DFT results

ωB97X-D3(BJ) gives the gas-phase ligand exchange In(CH3)3 + BBr3 → In(CH3)2Br + BBr2CH3 a In-Br distance (new bond in the first product) of 2.49 Å, a In-Br Mayer bond order (new bond in the first product) of 0.93, a Hirshfeld charge on the In in the first product of 0.59 e, a B-C distance (new bond in the second product) of 1.55 Å, a B-C Mayer bond order (new bond in the second product) of 1.23 and a Hirshfeld charge on the B in the second product of 0.14 e.

rev-vdW-DF2 predicts that SiH3 adsorbed on Si-terminated MnP-type RhSi(011) (axes b < a < c) precovered with 4.4 CH2CHCH2 per nm² (cell cross-section 1.58 nm^2) (remark: this method missed its lab check on clean surfaces; an adsorbed state may be short-lived) has a change in adsorption energy from the clean surface (positive if weaker) of 0.37 eV.

rev-vdW-DF2 gives gaseous Li(hmds)(C5H13NO) (C5H13NO has SMILES COCCN(C)C) (from the crystal with space group P21/c, 4 formula units per primitive cell, an ordered model of a disordered crystal) a dipole moment of 8.97 D, a mean Li-N bond length of 1.993 Å and a mean Li-O bond length of 1.953 Å.

HSE06 predicts that the (Hᵢ + F_O) complex in alpha-Al₂O₃ (total spin moment of 1 μB in the +1 charge state and 0 μB in the 0 charge state) (remark: one charge is never the lowest (negative U)) has a mass-weighted displacement ΔQ between the charge states (+1/0) of 4.13 amu^½ Å and a largest displacement of an atom between the charge states (+1/0) of 1.21 Å.

r2SCAN+rVV10 predicts that the band of the Ge-H stretch of GeH bonded to Ge and two Si (one mode per cell) at the reacting site after the step AsH3(g) → AsH2* + H* (at two bonded surface atoms (bare Ge and bare Ge)) on otherwise hydrogen-covered silicon (110) face (supercell cross-section 1.3 nm²) (remark: not checked against measurements; the product may have lower forms) has an infrared intensity (per cell, field normal to the surface) of 11 km/mol.

HSE06 on r2SCAN geometries predicts that an O atom (bonded to 2 Ga and 1 Zn at 1.80 to 1.96 Å) in amorphous Ga-Zn oxide (Ga:Zn = 1:1) (defect-free, quenched sample 8) (remark: such values missed their lab check; a learned potential made the glass) has a quadrupole coupling C_Q of ¹⁷O of 3.96 MHz.

harmonic transition-state theory on optB88-vdW//rev-vdW-DF2 predicts that the surface reaction MoCl₄* + SiCl₃* ⟶ MoCl₃* + SiCl₄* on the Si-terminated Mo₅Si₃(110) slab (remark: the same calculation in rev-vdW-DF2 missed its lab check on barriers; a bond is so stretched that an adsorbate may be little more than its pieces; close to its periodic image, so may depend on the cell's size; the barrier may be far too high, as the path may not begin at the reactant's lowest pose; the path's real top is probably higher; only an estimate, as no saddle converged) has a log10 of the forward rate constant in s⁻¹ (200 °C, per site at unit coverages) of -7.4, a log10 of the forward rate constant in s⁻¹ (300 °C, per site at unit coverages) of -3.8 and a log10 of the forward rate constant in s⁻¹ (400 °C, per site at unit coverages) of -1.3.

r²SCAN gives Mn-doped Ge (Fd-3m, 6.8×10²⁰ cm⁻³, 1.56 at.% substitutional Mn) (neutral dopants in a periodic supercell, undoped r2SCAN lattice parameters, without SOC, CBM taken at L) (remark: not checked against measurements; its carriers are neither clearly free nor bound; the valence band edge is ill-defined) a mean energy of the second-lowest minority-spin Mn d level in the conduction band (above the valence band edge) of 2.55 eV, a bottom of the second-lowest minority-spin Mn d level in the conduction band (above the valence band edge) of 2.42 eV, a top of the second-lowest minority-spin Mn d level in the conduction band (above the valence band edge) of 2.70 eV, a filling of the second-lowest minority-spin Mn d level in the conduction band of 0.0 % and a share on Mn of the second-lowest minority-spin Mn d level in the conduction band of 35 %.

HSE06 ΔSCF on r2SCAN geometries predicts that the (Si_Y + Ca_Y) complex in bixbyite Y₂O₃ (charge 0, on the Y site with 6 O at 2.25 to 2.33 Å, atom: Si with 4 O at 1.67 to 1.69 Å, part of the defect) (remark: such values missed their lab check; the frozen core may make Si's shifts 10 to 20% too large) has a core-level Si 2p binding-energy shift (relative to Si on Y's site at charge +1) of -0.29 eV.

LAK on r2SCAN geometries gives an O atom (bonded to 1 In, 1 Ga and 1 Zn; 2.88 Å from the defect) at interstitial H (charge +1; as a hydroxyl; nearest metals Ga at 2.5 Å, In at 2.7 Å, Zn at 2.8 Å, Ga at 3.1 Å and In at 3.1 Å) in amorphous In-Ga-Zn-O (In:Ga:Zn = 3:2:1) (remark: such values missed their lab check; a learned potential made the glass; includes a lasting rearrangement of the glass) a quadrupole coupling C_Q of ¹⁷O of 4.25 MHz.

r2SCAN with HSE06 band edges gives Si on Sb's site in Al8SbAs7 (space group F-43m) (an ordered alloy, with the pure elements as reservoirs) (remark: not checked against measurements) a formation energy with Fermi level in mid gap of 1.04 eV and a most stable charge with Fermi level in mid gap of -1 e.

r2SCAN+rVV10 gives the reaction O-H* + Hf(NMe2)4 → O-Hf(NMe2)3* + HNMe2 (first ligand exchange) on β-phase Ga₂O₃(010) surface after hydroxylation, with areal densities of 5.8 nm⁻² for terminal OH and 5.8 nm⁻² for bridging OH (periodic surface cell, 1.37 nm²) (remark: this method missed its lab check on barriers; a barrierless path may exist; a lower path may exist; a surface atom is also pulled from its site; other bonds change too; the path ends above the lowest product, and the step's own rise may be far lower) an overall barrier (largest rise from any state to a later one, desorption included) of 0.96 eV.

optB88-vdW//rev-vdW-DF2 predicts that the reaction (CH3)2NNH2* → N(CH3)2* + NH2* on Rh(111) precovered with 1.9 (Cp) per nm² (1.57 nm² cell) (remark: the same calculation in rev-vdW-DF2 missed its lab check on clean surfaces' barriers; any barrier to entering the layer is left out) has an energy of the transition state relative to the gas-phase reactant of -1.05 eV.

r2SCAN with HSE06 band edges gives B_N in orthorhombic Ta₃N₅ (4c Wyckoff site, 4 Ta neighbors, mean distance 2.14 Å) (remark: a charge may not be stable) a transition level above valence band (+5/+4) of 1.32 eV and a transition level below conduction band (+5/+4) of 0.95 eV.

r²SCAN predicts that an O atom (bonded to 3 In and 1 Zn; 3.16 Å from the defect) at interstitial H (charge +1; as a hydroxyl; nearest metals In at 2.5 Å, In at 2.6 Å, In at 2.7 Å, In at 2.8 Å and In at 3.2 Å) in amorphous indium zinc oxide with an atomic In:Zn ratio of 5:1 (remark: not checked against measurements; a learned potential made the glass; without the cell's charged background, about 0.2 eV higher per unit of positive charge; with the core hole its sign may differ) has an initial-state O 1s binding-energy shift (relative to its element's mean in the defect-free film) of 0.29 eV and an initial-state O 1s binding-energy shift (relative to the same atom without the defect) of 0.04 eV.

DD-PBE0 on HSE06 geometries predicts that the (Zn_Ga + O_P) complex in GaP (charge -1, spin 1/2, about Cs symmetry, nucleus: P with 4 Ga at 2.35 to 2.38 Å, 2.38 Å from the atom with the most spin, mean of 2 alike) (remark: this charge is never the stable one; the isotropic part lacks core polarization) has an isotropic ³¹P hyperfine coupling a of 104 MHz and an axial ³¹P hyperfine coupling b (A∥ = a + 2b) of 14.1 MHz.

PBE0-D3(BJ)/SMD//B3LYP-D4 gives the aqueous cleavage of the Si-Si bond of SiH2(OH)-SiH3 (a cluster model of silicon) by NH2O⁻ (3 further explicit waters, etchant at 1 mol/L, associative path) (remark: this method missed its lab check) a Gibbs energy of the product complex relative to the separated reactants (25 °C) of -86.9 kJ/mol.

optB88-vdW//rev-vdW-DF2 predicts that HF adsorbed on Si-terminated TaSi2(10-12) precovered with 19.6 F per nm² (1.53 nm² cell) (remark: the same calculation in rev-vdW-DF2 missed its lab check on clean surfaces; the surface itself rearranges; the layer rearranges into a lower form than its reference; the layer has a lower arrangement that the search missed; may include a further rebuilding of the surface) has an adsorption energy (negative if bound) of -0.63 eV.

RPBE on rescaled r2SCAN geometries gives a freestanding 0.45 nm (0001) film of Re (space group P6₃/mmc, hexagonal) (number of atomic layers N = 2) a density of states at the Fermi level of 1.25 states/(eV atom).

rev-vdW-DF2 predicts that an ordered monolayer of the phosphonic acid C12H27O3P (R-PO(OH)2 → RPO3H* + ½ H2, R = dodecyl) on clean TiC(100) surface (3.06 × 10¹⁴ molecules/cm², 2 per cell) (remark: not checked against measurements) has a reaction energy per molecule (from the uncoated surface and the gas, negative if favourable) of -2.57 eV, a reaction energy per area (from the uncoated surface and the gas, negative if favourable) of -7.9 eV/nm² and a work function of the uncoated surface of 4.69 eV.

r²SCAN predicts that an O atom (bonded to 2 In and 2 Zn; 3.14 Å from the defect) at interstitial H (charge -1; as H on metal; nearest metals In at 1.9 Å, In at 2.0 Å, Zn at 2.8 Å, In at 2.9 Å and Zn at 3.1 Å) in amorphous indium zinc oxide with an atomic In:Zn ratio of 1:2 (remark: such values missed their lab check; a learned potential made the glass; usually not the lowest form at this charge) has a quadrupole coupling C_Q of ¹⁷O of 3.62 MHz and a field-gradient asymmetry η of 0.27.

r2SCAN+rVV10//rev-vdW-DF2 predicts that the splitting of surface-bound ScCl₃ into surface-bound ScCl₂ and Cl on the Al/Sc-terminated (111) face of Al₃Sc already carrying 3.4 CH₃CH(CH₂)CH₃ adsorbates per square nanometer (cell cross-section 1.16 nm^2) (remark: the same calculation in rev-vdW-DF2 missed its lab check on clean surfaces' barriers; the saddle has no imaginary mode on a rigid slab; the layer rearranges into a higher form than its reference, and a lower one may exist) has an energy of the transition state relative to the gas-phase reactant of -0.92 eV and an energy of the transition state less that on the clean surface, both relative to the gas of 1.46 eV.

r²SCAN predicts that an O atom (bonded to 2 Ga and 1 Zn; 3.53 Å from the defect) at interstitial H (charge -1; as a hydroxyl; nearest metals Ga at 2.4 Å, Zn at 2.4 Å, Zn at 2.5 Å, Ga at 3.0 Å and Ga at 3.4 Å) in amorphous gallium zinc oxide with an atomic Ga:Zn ratio of 2:1 (remark: not checked against measurements; a learned potential made the glass; metals trap two of the electrons; includes a lasting rearrangement of the glass; without the cell's charged background, about 0.2 eV higher per unit of positive charge; with the core hole its sign may differ) has an initial-state O 1s binding-energy shift (relative to its element's mean in the defect-free film) of 0.06 eV and an initial-state O 1s binding-energy shift (relative to the same atom without the defect) of -0.10 eV.

harmonic transition-state theory on RPBE//rev-vdW-DF2 predicts that the splitting of surface-bound CH₂CHCH into surface-bound CH₂CCH and H on the Al/Rh-terminated (110) face of RhAl already carrying 5.9 Al(CH₃) adsorbates per square nanometer (cell cross-section 1.01 nm^2) (remark: the layer rearranges into a higher form than its reference, and a lower one may exist; an adsorbed state may be short-lived; the barrier may be far too high, as the path may not begin at the reactant's lowest pose; only an estimate, as no saddle converged) has a log10 of the forward rate constant in s⁻¹ (200 °C) of 0.0, a log10 of the forward rate constant in s⁻¹ (300 °C) of 2.2 and a log10 of the forward rate constant in s⁻¹ (400 °C) of 3.9.

DD-PBE0 gives H_i in a-Sn-Zn-O (Sn:Zn = 1:1) (sample #6, 155 atoms) (remark: a learned potential made the glass; not checked against measurements) a transition level below conduction band (+1/-1, between each charge's most stable site, counting only the hydride at -1) of -0.75 eV and a transition level below conduction band (+1/-1, between each charge's most stable site) of -0.64 eV.

DD-PBE0 on HSE06 geometries gives the (Sc_Mg + F_O) complex in MgO (charge +1, spin 1/2, about C2v symmetry, nucleus: O with 5 Mg at 2.04 to 2.12 Å and 1 Sc at 2.16 Å, 2.16 Å from the atom with the most spin) an isotropic ¹⁷O hyperfine coupling a of 0.88 MHz, an axial ¹⁷O hyperfine coupling b (A∥ = a + 2b) of -4.50 MHz, a quadrupole coupling eQVzz/h of ¹⁷O of -0.72 MHz and a net spin on the atom (in its Voronoi cell) of 0.039 electrons.

r²SCAN predicts that Cu_Zn in ZnSe (ground-state configuration in each charge state) (remark: not checked against measurements) has a transition level above valence band (0/-1) of 0.49 eV, a pressure coefficient of the transition level's height above the valence band (0/-1) of -8 meV/GPa and a pressure coefficient of the transition level's depth below the conduction band (0/-1) of 73 meV/GPa. Measurements on ZnSe (F-43m) find a defect level above the valence band of 650 meV, or 0.65 eV (for Cu, acceptor).

optB88-vdW//rev-vdW-DF2 predicts that the reaction HCOOH* → CHOH* + O* on Mo(110) precovered with 1.7 C6H6 per nm² (1.75 nm² cell) (remark: the same calculation in rev-vdW-DF2 missed its lab check on clean surfaces' barriers; the barrier may be too high, as the path starts above the reactants' lowest state; the clean surface's cell may differ in width) has an energy of the transition state less that on the clean surface, both relative to the gas of 0.11 eV.

HSE06 on r2SCAN geometries gives 4H-SiC (P63mc) with Cd on 6.25% of the Si sites (3.0×10²¹ cm⁻³) (periodic array of neutral dopants, site beside 4 C (hexagonal), at the undoped r2SCAN lattice, site symmetry 3m, no spin-orbit coupling) (remark: not checked against measurements; another form is close in energy, and other methods may prefer it; the valence band edge is ill-defined) a shift on doping of the lowest level into which the valence band edge splits (majority spin) of -0.236 eV, a spectral weight of the lowest level into which the valence band edge splits (majority spin) of 69 %, a shift on doping of the second-lowest level into which the valence band edge splits (majority spin) of 1.306 eV and a spectral weight of the second-lowest level into which the valence band edge splits (majority spin) of 19 %.

HSE06 predicts that Ge on Al's site next to Y on Al's site in wurtzite AlN (space group P63mc) (charge 0, spin 1/2, about C1 symmetry, nucleus: Al with 4 N at 1.83 to 1.91 Å, 3.19 Å from the atom with the most spin) (remark: this charge is never the stable one; the isotropic part lacks core polarization) has an isotropic ²⁷Al hyperfine coupling a of 10.7 MHz and an axial ²⁷Al hyperfine coupling b (A∥ = a + 2b) of 1.37 MHz.

LDA on r2SCAN+rVV10 geometries gives a ferroelectric o-phase (Pca21) Hf₀.₅Zr₀.₅O₂ (001) layer between two grounded O-terminated RuO₂ (100) contacts (8 cation planes thick, ordered alloy, rutile RuO2 strained to fit the film, abrupt single-domain model, polarization counted from cubic fluorite, with 1/2 N added for each outermost cation at its top interface) (remark: not checked against measurements; an energy is sensitive to spin) an energy difference between the polarities (polarized up minus down) of -0.58 J/m².

rev-vdW-DF2 predicts that the sublimation 1/2 Cd2(C12H28NP2Se2)2(Me)2(s) → CdC13H31NP2Se2(g) (C12H28NP2Se2 has SMILES CC(C)P(=[Se])(N=P([Se-])(C(C)C)C(C)C)C(C)C) (1 formula unit per primitive cell of the P1̄ molecular crystal) (remark: this method missed its lab check on differences between like compounds; probably too high, as the crystal has no thermal expansion or disorder) has a sublimation entropy at 298 K and 1 bar of 252 J/(mol K).